DFT results

Q: What does r²SCAN+rVV10 give for substitutional Cl on the O site (6-fold site) in 6H-perovskite Ba$_{3}$LaRu$_{2}$O$_{9}$ (1 out of 18)?
A: The total spin moment per cell is 5 μ_B and the largest single-site spin moment (m$_{max}$) is 0.797 μ_B.

Task: estimate the MACE-MPA-0 (machine-learned potential) result for a (010)-oriented surface of Ru$_{2}$Co$_{3}$Ni$_{2}$ (space group Cm, monoclinic) (film thickness 7.1 Å).
Answer: γ$_{surf}$ 2.53 J/m^2